According to rev-vdW-DF2, CHCH(O)CHC* + O* → CCHCH(C)O* + OH* on Ru(0001) (remark: not checked against measurements) has a reaction energy E_rxn, non-interacting separate adsorbates of 0.46 eV.

At the r²SCAN+rVV10//rev-vdW-DF2 level, the reaction Mo((CH3)3CN)2Cl2* + AlH3* → Mo((CH3)3CN)2Cl* + AlH3Cl* on Mo(110) (remark: this method puts whole depositions too far uphill; a bond is so stretched that an adsorbate may be little more than its pieces) shows a reaction energy E_rxn, non-interacting separate adsorbates of 0.31 eV.